First-principles data

We ran DFT-PBEsol on tetragonal HfRuNiSi<sub>2</sub> (I-4m2) and found that its D(E) averaged from about 0.2 eV below to about 0.2 eV above E<sub>F</sub> is 0.456 states/eV per atom, its Drude plasma energy ħω_p averaged over directions is 4.660 eV, its free-carrier plasma energy in the ab plane is 3.983 eV, its bare c-axis plasma frequency ω<sub>p</sub>,c is 5.781 eV, its mean ρ<sub>0</sub> × λ over crystal directions is 12.41 10⁻¹⁶ Ω m² and its ρλ figure of merit for basal-plane transport is 15.86 10⁻¹⁶ Ω m².

When rhombohedral HfMoVC<sub>2</sub> (R3m) is calculated with DFT-PBEsol, the mass density is 9.827 g/cm³, the mean NN distance is 2.114 angstrom, the lattice parameter along the a axis is 3.089 angstrom, the c-axis lattice parameter is 21.44 angstrom and the average distance from the Mo site to its 3 nearest neighbors is 2.062 angstrom.